DFT results

K<sub>4</sub>AsH in C2/c; r2SCAN+rVV10; enthalpy of formation -0.4 eV per atom
C<sub>4</sub>H<sub>5</sub>LiO<sub>2</sub> in C2/c; r2SCAN+rVV10; hole DOS mass m<sub>dh</sub> 2.7 m_0; valence band effective density of states N<sub>v</sub> at 300 K 1.1e+20 cm⁻³; valence-band separation E<sub>v1</sub> − E<sub>v2</sub> 0.18 eV